{"compound": "AlTi2C", "space_group": "#194", "system": "single additional Mg atom, on an Al site, having kicked out the Al atom", "method": "r²SCAN", "atomic magnetic moment of magnesium [μB]": 0, "relaxation volume [Å³]": 17.1, "d_min(Mg-Al) [Å]": 2.86, "d_min(Mg-Ti) [Å]": 2.91}